{"formula": "a single Pd adatom on bare RuAl(110)", "xc": "transition-state theory on RPBE with rev-vdW-DF2's prefactor", "remark": "the same calculation in r2SCAN+rVV10 missed its lab check on barriers", "k_hop per path along the easiest direction (T = 25 °C) [s⁻¹]": 170000, "k_hop per path along the easiest direction (T = 100 °C) [s⁻¹]": 4.5e+06, "k_hop per path along the easiest direction (T = 250 °C) [s⁻¹]": 1.9e+08, "k_hop per path along the easiest direction (T = 400 °C) [s⁻¹]": 1.6e+09}
{"formula": "O(Hf)3 dangling-bond defect near the a-HfO2/ML-MoS2 interface", "case": "1.4 Å into the amorphous HfO2 from interface 2, total charge 0, reaction: O-H + H′2 → O-H′ + HH′", "xc": "r2SCAN+rVV10", "remark": "one path at one site in one model; more than one step, with one saddle converged; not checked against measurements", "E_a,fwd [eV]": 0.99, "reverse activation energy [eV]": 0.99}
{"formula": "BN", "sg": "F-43m", "case": "C on N's site next to Si on B's site, in its lowest form at each charge", "xc": "HSE06", "remark": "not checked against measurements", "defect relaxation volume for q = 0 [Å3]": 8.4, "slope of the defect formation energy versus biaxial strain in the (001) plane (tensile positive) for charge state 0 [meV/%]": -332, "rate of change of the formation energy with uniaxial-stress tensile strain along [110], q = 0, lowest value over orientations [meV/%]": -170, "dE_f/dε for uniaxial stress ∥ [110] (ε > 0 in tension, q = 0, max. over orientations) [meV/%]": -165}
{"formula": "decomposition of surface-bound CH3CH2I to surface-bound CH2CH2I and H on Mo(110) with 10.7 coadsorbed O atoms per nm²", "case": "A = 1.12 nm²", "xc": "harmonic transition-state theory on optB88-vdW//rev-vdW-DF2", "remark": "the same calculation in rev-vdW-DF2 missed its lab check on clean surfaces' barriers; the layer has a lower arrangement that the search missed; the barrier may be too high, as the path starts above the reactants' lowest state; the layer rearranges into a higher form than its reference, and a lower one may exist; any barrier to entering the layer is left out; further bonds break past the saddle", "log10 of the reactive sticking probability at 300 °C, assuming no blocking by the layer": -3.9}
{"formula": "Si2CN4", "sg": "Aea2", "case": "As on C's site", "xc": "HSE06", "remark": "a lower state may be missing; a charge may not be stable; the carriers may be the host's own; the host's gap may be too narrow; this method missed its lab check", "transition level ε(+/0) measured from the VBM [eV]": 0.09}
{"formula": "reaction TaF4(NiPr2)(g) → TaF4(g) + NiPr2(g)", "xc": "B2GP-PLYP-D3(BJ)//ωB97X-D3(BJ)", "remark": "not checked against measurements", "bond cleavage energy at 0 K [eV]": 4.00}
{"formula": "ZnInGaO4", "sg": "R3m", "case": "As on Ga's site, ordered model, charge +2, no free-carrier scattering, 1e20 defects/cm³", "xc": "HSE06 (partly with r2SCAN force constants) + T-matrix and Boltzmann transport", "remark": "the same calculation in r2SCAN missed its lab check on dopants that give free carriers; the defect's scattering is probably a little low; the real, disordered material conducts heat much less well", "lattice contribution to the thermal conductivity in the c direction at 300 K [W m-1 K-1]": 16.8}
{"formula": "structural model 3 of SiO2 on (001)-oriented Si", "case": "Si atom (bonded to 1 H at 1.48 Å and 3 Si at 2.34 to 2.35 Å; bonded to the added H; 5.0 Å into the Si from the interface) at a Si vacancy with added 4 H (charge 0; 3.4 Å into the Si from the interface) in a stack", "xc": "HSE06 ΔSCF", "remark": "atoms' shifts narrowly missed their lab check; one small model of the interface; the frozen core made Si's shifts 12% too large in test molecules", "Si 2p core-level shift (CLS) referenced to the same atom in the defect-free cell [eV]": -0.11}
{"formula": "the reaction HCN* → CN* + H* on Al/Co-terminated CoAl(110) precovered with 14.3 Al per nm²", "case": "0.91 nm² cell", "xc": "r2SCAN+rVV10//rev-vdW-DF2", "remark": "not checked against measurements; the slab's lower magnetic state isn't used", "reaction energy at infinite separation of the adsorbed species [eV]": -0.09}
{"formula": "CH3Cl_ads → CH3_ads + Cl_ads on aluminum-terminated Ni2Al3(10-11)", "xc": "RPBE//rev-vdW-DF2", "activation energy from the adsorbed reactant [eV]": 0.23, "E_a,app (from the gas-phase reactant) [eV]": 0.20}
{"formula": "alpha-alumina", "case": "Hf-C pair (Hf_Al–C_O), charge 0, spin 1/2, about C1 symmetry, nucleus: O with 3 Al at 1.84 to 1.99 Å and 1 Hf at 2.06 Å, 4.05 Å from the atom with the most spin", "xc": "r2SCAN on HSE06 geometries", "remark": "in a test radical the isotropic part was over 25% off the all-electron value", "¹⁷O A_iso [MHz]": -17.4, "¹⁷O anisotropic hfi parameter (A∥ − a)/2 [MHz]": -4.93}
{"formula": "Cl dopant at the O site of amorphous Ga-Zn-O with cation ratio Ga:Zn = 5:1", "case": "charge +1, as a chloride ion, with Cl bonded to Ga at 2.35 Å, Ga at 2.36 Å, Ga at 2.50 Å", "xc": "r²SCAN", "remark": "a learned potential made the glass", "highest harmonic frequency from a partial Hessian of the defect atoms only [cm⁻¹]": 330, "Bader charge of that Cl [e]": -0.65}
{"formula": "one vanadium atom on free-standing monolayer 1H-WSe2 with oxygen in place of one selenium of the upper face", "case": "at the transition state for crossing the sheet", "xc": "r2SCAN+rVV10", "remark": "the path crosses beside the opening", "sheet deformation energy [eV]": 4.81}
{"formula": "Hf0.5Zr0.5O2, polar orthorhombic Pca21 structure, O sublattice 3.12% vacant with no charge compensation", "case": "(111) layer under equibiaxial strain of +2%, one Hf16Zr16O62 special quasi-random cell, domain-wall-free switching through Pbcm with oxygen displaced across the cation layers", "xc": "LDA", "remark": "not checked against measurements", "activation barrier for ferroelectric switching [meV per formula unit]": 147.3, "E_reversed − E_initial (dopants fixed in place) [meV per formula unit]": -2.0, "half the switched polarization along c [μC/cm2]": 67.7}
{"formula": "amorphous In-Zn oxide (In:Zn = 1:5)", "case": "Zn atom (bonded to 4 O; 3.75 Å from the defect) at an O vacancy (charge +2; the missing O was bonded to 4 Zn; nearest metals Zn at 2.2 Å, Zn at 2.2 Å, Zn at 2.3 Å, Zn at 2.6 Å and In at 2.9 Å)", "xc": "r²SCAN", "remark": "such values missed their lab check; a learned potential made the glass", "⁶⁷Zn NQCC (C_Q) [MHz]": 18.6, "EFG tensor asymmetry": 0.34}
{"formula": "monoclinic hafnium oxide", "sg": "No. 14", "case": "W-Sn pair (W_Hf–Sn_Hf), charge -1, spin 1/2, about C1 symmetry, nucleus: O with 2 Hf at 2.01 to 2.09 Å and 1 Sn at 2.09 Å, 3.85 Å from the atom with the most spin", "xc": "HSE06", "remark": "this charge is never the stable one; may be spin-contaminated", "¹⁷O A_iso [MHz]": 67.9, "¹⁷O anisotropic hfi parameter (A∥ − a)/2 [MHz]": 8.90, "¹⁷O quadrupolar coupling constant C_Q [MHz]": -2.63, "asymmetry parameter of the electric-field-gradient (EFG) tensor": 0.53, "local spin population from Voronoi analysis [electrons]": -0.057, "spin-up minus spin-down s occupation in the atom's PAW sphere [electrons]": -0.008}